First-principles data

Formula; Case; Theory; Remark; Shortest adsorbate–surface N–Y distance [Å]; Largest Δr(N–H) upon adsorption [Å]
NH₂ on the fluorinated (111) surface of bixbyite Y₂O₃ carrying 9.3 F atoms per nm²; molecular adsorbate, areal density 0.52 nm⁻²; r²SCAN+rVV10; one of several forms of this termination; 2.50; -0.005